Simulation summary

Calculations on N2H4 adsorbed on Ru(0001) precovered with 1.3 cod per nm² (1.59 nm² cell, cod: 1,5-cyclooctadiene) with RPBE//rev-vdW-DF2 (remark: the same calculation in rev-vdW-DF2 missed its lab check on clean surfaces; the clean surface's cell may differ in width) yield an adsorption energy difference from the bare surface (positive if weaker) of 0.38 eV.